Simulation summary

Within DFT (r2SCAN), the (100) surface of Cu2NiAsS4 [I-42m] (7.8 Å film) is found to have an electronic density of states near the Fermi level (within about 0.2 eV) of 0.519 states/eV per atom.
Within PET-OMat-S (machine-learned potential), YbPd3 [Pm-3m] is found to have a polycrystalline longitudinal sound velocity of 4.171 km/s, a S-wave velocity of the polycrystalline material of 2.192 km/s and a Θ_D (elastic) of 283.3 K.